Simulation summary

When CaRuO4 (Pbcn) is calculated with r²SCAN, the site-averaged Ru spin moment (incl. induced contributions) is 2 μB.

When SrFe4O8 (P-1) is calculated with r²SCAN+U, the principal EFG component V_zz at the Sr site is -11.5 ×10²¹ V/m², the electric field gradient asymmetry η at the strontium nucleus is 0.33, the modulus of the strontium nuclear quadrupole coupling e²Qq/h is 84.5 MHz and the highest zero-field quadrupole resonance frequency of the Sr nuclei is 14.0 MHz.